First-principles data

| Compound | Symmetry | Theory | Remark | Result | expt. |
|---|---|---|---|---|---|
| H2LiP3 | Pna2_1, #33 | r2SCAN meta-GGA | - | formation energy -0.23 eV/atom | - |
| Rh2MnPb | Fm-3m | r2SCAN meta-GGA | - | formation energy -0.28 eV/atom | - |
| cubic calcium metasilicate perovskite | - | r2SCAN meta-GGA | - | bulk modulus 244 GPa | bulk modulus 246 GPa (perovskite, from high-pressure compression data, K0' = 4, not quenchable) |
| lithium gallium selenide | P3m1, #156 | r²SCAN+rVV10 | - | density 4.25 g/cm³; cohesive energy 3.44 eV/atom | LiGaSe2 (Pna21): density 4.24 g/cm³ (single crystal, calculated from X-ray cell) |
| Ga3In2Na5O10 | C2/m, #12 | r²SCAN+rVV10 | - | bulk modulus 126 GPa | - |
| Ga13Sb12Se13 | P3, #143 | r²SCAN+D4 | - | density 4.97 g/cm³; energy above competing phases 45 meV/atom | - |
| Li2MgO8Ti3 | P6_3mc, #186 | r2SCAN meta-GGA | - | formation energy -3.06 eV/atom | - |
| Ba3Cl2Ho2O5 | I4/mmm, #139 | HSE06 hybrid DFT | 4f levels left out | calculated band gap 5.16 eV | - |
| Ag4CrSn3Te8 | R-3m, #166 | r2SCAN meta-GGA | - | formation energy -0.19 eV/atom | - |
| CuNbF8 | P21 | r²SCAN+rVV10 | - | density 3.97 g/cm³; energy above competing phases 15 meV/atom; cohesive energy 4.48 eV/atom | - |
| Al2Cu2NbTa(311) slab | Amm2, #38 | r2SCAN meta-GGA | - | surface energy 2.30 J/m2 | - |
| CsAcO2 | P63/mmc | r²SCAN+rVV10 | - | volume 22.4 Å³/atom | - |